DFT results

* GeBi2Se2Te2 (R3m): DFT (LDA) stiffness matrix element C44 34.89 GPa